First-principles data

Compound & System & Method & Remark & Result \\
\hline
clean strained-Si (001) surface (2×1, −1.5% in-plane strain) & reaction Ga (second layer) + Si (top layer) → Ga (top layer) + Si (second layer) (direct exchange between the top two layers; the two bonded atoms swap places directly, with no adatom or vacancy to help), 2.29 nm² slab cell & RPBE//r2SCAN+rVV10 & not checked against measurements & Δ_rE -0.56 eV; reaction energy to the product, at the best site found -0.65 eV \\
gaseous Si(SiMe3)Cl3 & name: trichloro(trimethylsilyl)silane & B2GP-PLYP-D3(BJ)//ωB97X-D3(BJ) & - & vertical ionization potential 9.70 eV; adiabatic ionization energy (AIE) 8.82 eV \\